Calculated properties

crystal  system  theory  remark  result
hydroxylated monoclinic HfO2(001), with 7.6 bridging OH per nm², then modified (OH replaced by Br: 0.9 per nm²)  recoil ejection of HfBr from the surface, kick along the outward normal to the group HfBr as a whole, which has 6 Hf-O bonds to the surface and whose Hf lies 2.44 Å below the highest atom, 1.06 nm² cell at 0 K  r²SCAN  not checked against measurements  unrelaxed removal energy of neutral HfBr (all atoms fixed) 21.83 eV
Si(100)-(2×1), with one H on each dimer atom, then modified (added HCl: 2.5 per nm²)  recoil ejection of SiHCl from the surface, kick along the outward normal to the group SiHCl as a whole, which has 2 Si-Si bonds to the surface and whose Si lies 3.12 Å below the highest atom, 1.18 nm² cell at 0 K  r²SCAN+rVV10 on r²SCAN geometries  the same calculation in r2SCAN missed its lab check on differences between elements' cohesive energies  unrelaxed removal energy of neutral SiHCl (all atoms fixed) 4.89 eV